Simulation summary

[DD-PBE0 on HSE06 geometries] InGaZnO₄ (P2/m, monoclinic), Hᵢ–Oᵢ, Ga and Zn ordered in rows, charge 0, spin 1/2, about C1 symmetry, nucleus: Ga with 5 O at 1.84 to 2.17 Å, 3.58 Å from the atom with the most spin (remark: this charge is never the stable one): CQ(⁶⁹Ga) = 13.0 MHz, spin density integrated over the atom's Voronoi cell = 0.001 electrons
[DD-PBE0 on HSE06 geometries] wurtzite GaN (P63mc), Si on Ga's site next to a vacancy of Ga, charge +1, spin 3/2, about C1 symmetry, nucleus: Ga with 4 N at 1.93 to 1.94 Å, 1.93 Å from the atom with the most spin (remark: a state with opposed spins is lower; the ground state is unsure): CQ(⁶⁹Ga) = 10.0 MHz, spin density integrated over the atom's Voronoi cell = -0.003 electrons
[r²SCAN on HSE06 geometries] alpha-quartz SiO₂, Ga(Si)–N(O), charge +1, spin 1/2, about C1 symmetry, nucleus: Ga with 3 O at 1.74 to 2.06 Å and 1 N at 1.95 Å, part of the defect, 1.95 Å from the atom with the most spin: CQ(⁶⁹Ga) = -56.4 MHz, spin density integrated over the atom's Voronoi cell = -0.006 electrons
[HSE06] monoclinic Ga₂O₃, N(O)–N(O), charge +1, spin 1/2, on the O site with 3 Ga at a mean 1.87 Å and the O site with 3 Ga at a mean 1.87 Å, about C2h symmetry, nucleus: Ga with 3 O at 1.82 to 1.87 Å and 1 N at 1.97 Å, 1.97 Å from the atom with the most spin, mean of 4 alike (remark: this charge is never the stable one): CQ(⁶⁹Ga) = 26.2 MHz, quadrupolar asymmetry parameter ηQ = 0.72, spin density integrated over the atom's Voronoi cell = 0.009 electrons, p contribution to the site's PAW-sphere spin magnetisation = 0.004 electrons, integrated d spin density inside the atomic PAW sphere = 0.006 electrons